Within r2SCAN+rVV10//rev-vdW-DF2, SiH3SiH2 adsorbed on Rh(111) precovered with 1.9 acac per nm² (1.57 nm² cell, acac: acetylacetonate) (remark: the same calculation in rev-vdW-DF2 missed its lab check on clean surfaces; a bond is so stretched that an adsorbate may be little more than its pieces; an adsorbed state may be short-lived; the slab's lower magnetic state isn't used) is found to have an E_form using SiH4 gas and H2 gas as references of -4.51 eV.
Within rev-vdW-DF2, CH2 adsorbate on PtSi(011) with Si termination, indexed with axes b < a < c (remark: this method missed its lab check) is found to have an E_form using CH4 gas and H2 gas as references of 0.94 eV.
amorphous indium zinc oxide (In:Zn = 1:2 in atomic ratio) with interstitial chlorine (at a site where it rests at charge -1 as a chloride ion, with Cl bonded to Zn at 2.60 Å, In at 2.64 Å, Zn at 2.69 Å, Zn at 2.77 Å, Fermi level at the conduction band minimum, against ½Cl2) was studied in DFT-HSE06 (remark: a learned potential made the glass; not checked against measurements; one site in one model), where its defect formation energy E^f[X^q] for q = -1 equals -0.57 eV.
Within rev-vdW-DF2, SiC on Mo(110) (remark: this method missed its lab check) is found to have an E_form (ref. CH4(g), SiH4(g), H2(g)) of 0.06 eV.
Within optB88-vdW//rev-vdW-DF2, BHF adsorbed on Ir(211) (remark: the same calculation in rev-vdW-DF2 missed its lab check; some starts fell apart, so it may be short-lived) is found to have an E_form (ref. BH3(g), HF(g), H2(g)) of -2.70 eV.
Within rev-vdW-DF2, SiH2Cl on Cu(111) (remark: this method missed its lab check) is found to have an E_form (ref. SiH4(g), HCl(g), H2(g)) of -1.37 eV.
Within HISS, missing O atom near the interface of an Al2O3 film on Al0.25Ga0.75N(0001) (1.1 Å into the amorphous Al2O3 from interface 2, the N face, (000-1), of Al0.25Ga0.75N against Al2O3, at a site bonded to 3 Al, Fermi level at the VBM of Al0.25Ga0.75N, against O2 molecules) (remark: one site in one model; the defect moves or rebonds away from this site; not checked against measurements) is found to have an E^f (q = +1) of 4.36 eV, an E^f (q = 0) of 6.31 eV and an E^f (q = -1) of 10.80 eV.
Within HSE06 (relaxed in HSE06), N-doped amorphous In-Zn-O (one N_O, In:Zn = 2:1) (at an O site originally bonded to Zn at 1.90 Å, In at 2.05 Å, In at 2.08 Å, Fermi level at the conduction band minimum, against ½N2 and ½O2) (remark: a learned potential made the glass; not checked against measurements, and a related check on crystals missed; one site in one model; includes a lasting rearrangement of the glass) is found to have a defect formation energy E^f[X^q] for q = -1 of 3.82 eV.
Within DFT-r2SCAN, interstitial H near the Si(001)/Si3N4 interface (8.5 Å into the Si from interface 1, bonded to 2 Si at charge +1, bonded to 1 Si at charge -1, Fermi level at the VBM of Si, against H2 molecules) (remark: one site in one model; not checked against measurements) is found to have an E^f (q = +1) of 0.96 eV, an E^f (q = 0) of 1.60 eV and an E^f (q = -1) of 2.19 eV.
Within DFT-r2SCAN, Cl on O's site in amorphous In-Ga-Zn oxide (In:Ga:Zn = 1:3:2) (at an O site originally bonded to Ga at 1.85 Å, In at 2.09 Å, In at 2.09 Å, Fermi level at the conduction band minimum, against ½Cl2 and ½O2) (remark: a learned potential made the glass; not checked against measurements; one site in one model; in a larger cell the conduction band may take its electrons) is found to have a defect formation energy E^f[X^q] for q = -1 of 3.28 eV.
Within optB88-vdW//rev-vdW-DF2, atomic hydrogen adsorbed on tetragonal WSi2(112) with Si termination (remark: the same calculation in rev-vdW-DF2 missed its lab check) is found to have a H2(g)-referenced formation energy of -0.58 eV.
CHCC adsorbed on C49 TiSi2(021) with Si termination (a < c < b setting) was studied in r2SCAN+rVV10//rev-vdW-DF2 (remark: the same calculation in rev-vdW-DF2 missed its lab check), where its E_form using CH4 gas and H2 gas as references equals 4.35 eV.
SiH3 on Co/Si-terminated CoSi(100) with 20.5 preadsorbed Co atoms/nm² (1.17 nm² cell) was studied in RPBE//rev-vdW-DF2 (remark: the same calculation in rev-vdW-DF2 missed its lab check on clean surfaces; an adsorbed state may be short-lived), where its E_form using SiH4 gas and H2 gas as references equals -1.47 eV and its adsorption energy relative to that on the clean surface (positive = destabilized) equals -0.81 eV.
Al(C2H5) adsorbed on Al/Sc-terminated Al3Sc(111) was studied in rev-vdW-DF2 (remark: this method missed its lab check), where its formation energy w.r.t. Al(s) + CH4(g) + H2(g) equals 0.79 eV.
Within HISS, F_O in a-InGaZnO4 (cooling rate 3 K/ps) (at an O site originally bonded to Zn at 1.98 Å, In at 2.15 Å, In at 2.17 Å, In at 2.19 Å, Fermi level at the conduction band minimum, against ½F2 and ½O2) (remark: a learned potential made the glass; not checked against measurements; one site in one model) is found to have a defect formation energy E^f[X^q] for q = +1 of -0.71 eV and a defect formation energy E^f[X^q] for q = -1 of 1.12 eV.
interstitial hydrogen near the interface between amorphous Al2O3 and the underlying amorphous InGaZn4O7 (0.8 Å into the amorphous Al2O3 from interface 1, bonded to 1 O at charge +1, bonded to 1 Ga at charge -1, Fermi level at the VBM of amorphous InGaZn4O7, against H2 molecules) was studied in DFT-HSE06 (remark: one site in one model; not checked against measurements), where its E^f (q = +1) equals -2.71 eV.
N-doped amorphous In-Ga-O (one N_O, In:Ga = 1:1) (at an O site originally bonded to Ga at 1.84 Å, Ga at 1.84 Å, In at 2.18 Å, Fermi level at the conduction band minimum, against ½N2 and ½O2) was studied in DFT-HSE06 (remark: a learned potential made the glass; not checked against measurements, and a related check on crystals missed; one site in one model), where its defect formation energy E^f[X^q] for q = -1 equals 4.16 eV.
Within rev-vdW-DF2, Rh(CH2CHCH2) adsorbed on Si-terminated MnP-type RhSi(011) (axes b < a < c) (remark: this method missed its lab check) is found to have a formation energy w.r.t. Rh(s) + CH4(g) + H2(g) of 2.09 eV.
Within optB88-vdW//rev-vdW-DF2, CH adsorbed on Si-terminated CoSi2(111) precovered with 8.1 O per nm² (1.12 nm² cell) (remark: the same calculation in rev-vdW-DF2 missed its lab check on clean surfaces; the surface itself rearranges; the layer rearranges into a lower form than its reference; an adsorbed state may be short-lived; the layer has a lower arrangement that the search missed; the search may have missed a lower arrangement of the layer; may include a further rebuilding of the surface) is found to have an E_form using CH4 gas and H2 gas as references of 1.24 eV and an adsorption energy relative to that on the clean surface (positive = destabilized) of -0.71 eV.
an interstitial N2 molecule in amorphous In-Ga-Zn oxide (In:Ga:Zn = 5:1:6) (at a site beside a void where it rests at charge 0 as an N2 molecule, with N bonded to Zn at 2.42 Å, and N bonded to Zn at 2.31 Å, Fermi level at the conduction band minimum, against N2 gas) was studied in HISS (remark: a learned potential made the glass; not checked against measurements; without dispersion; one site in one model), where its defect formation energy E^f[X^q] for q = 0 equals 1.42 eV.
cyclo[CH2CH2CH2CH2CH2CH] adsorbed on Mo/N-terminated β-Mo2N(001) was studied in RPBE//rev-vdW-DF2 (remark: the same calculation in rev-vdW-DF2 missed its lab check), where its E_form using CH4 gas and H2 gas as references equals 5.74 eV.
Within RPBE//rev-vdW-DF2, CH3C(O)NCH on Ru(10-15) (remark: the same calculation in rev-vdW-DF2 missed its lab check) is found to have a formation energy ΔE_f with respect to gaseous CH4, NH3, H2O and H2 of 3.95 eV.
one added water molecule (whole or as two hydroxyls) in amorphous In-Ga oxide (In:Ga = 3:1) (mean over sites beside voids, Fermi level at the conduction band minimum, against water vapour) was studied in DFT-r2SCAN (remark: a learned potential made the glass; not checked against measurements, and a related check on crystals missed; without dispersion), where its formation energy (charge 0, as two hydroxyls) equals -1.13 eV and its formation energy (charge 0, as a whole molecule) equals -0.50 eV.
Within RPBE on r2SCAN geometries, a neutral vacant Ta site in hexagonal B2Ta in P6/mmm (remark: not checked against measurements) is found to have a formation energy relative to bulk Ta of 0.18 eV.
adsorbed CH3CCHC on Al/Ir-terminated IrAl(110) was studied in optB88-vdW//rev-vdW-DF2 (remark: the same calculation in rev-vdW-DF2 missed its lab check), where its E_form using CH4 gas and H2 gas as references equals 4.70 eV.
chlorine incorporated in place of oxygen in an amorphous oxide of In, Ga and Zn in the atomic ratio 5:1:3 (at an O site originally bonded to Zn at 2.10 Å, In at 2.10 Å, In at 2.12 Å, In at 2.33 Å, Fermi level at the conduction band minimum, against ½Cl2 and ½O2) was studied in DFT-HSE06 (remark: a learned potential made the glass; not checked against measurements; one site in one model), where its defect formation energy E^f[X^q] for q = +1 equals 1.38 eV.
CHNH2* on Al-terminated RuAl(100) was studied in RPBE//rev-vdW-DF2 (remark: the same calculation in rev-vdW-DF2 missed its lab check), where its E_form (ref. CH4(g), NH3(g), H2(g)) equals 2.22 eV.
Within HISS, interstitial F in amorphous Ga-Zn oxide (Ga:Zn = 5:1) (at a site where it rests at charge -1 as a fluoride ion, with F bonded to Ga at 1.96 Å, Ga at 2.00 Å, Fermi level at the conduction band minimum, against ½F2) (remark: a learned potential made the glass; not checked against measurements; one site in one model) is found to have a defect formation energy E^f[X^q] for q = -1 of -4.09 eV.
SiClOC(CH3)(CHC(CH3)(O)) adsorbate on the Ni/Si-terminated (111) surface of NiSi was studied in rev-vdW-DF2 (remark: this method missed its lab check), where its formation energy relative to CH4(g), H2O(g), SiH4(g), HCl(g) and H2(g) equals 1.71 eV.
a N2_i molecule in a-In-Ga-Zn-O at an In:Ga:Zn atomic ratio of 2:1:2 (at a site beside a void where it rests at charge 0 as an N2 molecule, with N bonded to no metal, and N bonded to Zn at 2.41 Å, Fermi level at the conduction band minimum, against N2 gas) was studied in DFT-HSE06 (remark: a learned potential made the glass; not checked against measurements; without dispersion; one site in one model), where its defect formation energy E^f[X^q] for q = 0 equals 1.49 eV.
CH2CHC adsorbed on Al-terminated θ-CuAl2(001) was studied in rev-vdW-DF2 (remark: this method missed its lab check), where its E_form using CH4 gas and H2 gas as references equals 3.03 eV.
F-doped amorphous In-Ga-O (one F_O, In:Ga = 1:5) (at an O site originally bonded to Ga at 1.83 Å, Ga at 1.95 Å, Ga at 1.95 Å, Fermi level at the conduction band minimum, against ½F2 and ½O2) was studied in HISS (remark: a learned potential made the glass; not checked against measurements; one site in one model), where its defect formation energy E^f[X^q] for q = +1 equals -0.23 eV and its defect formation energy E^f[X^q] for q = -1 equals 0.75 eV.